Computed values

BiSbTe3 [Cm, no. 8]; PBEsol+D3(BJ); E − E(C2/m order, 56% unlike pairs): 1.017 meV per atom
GePbCSn [Pmm2, no. 25]; optB86b-vdW; mean density of states in a window of roughly ±0.2 eV centred on E_F: 0.373 states/eV per atom; average Fermi velocity: 6.102 10⁵ m/s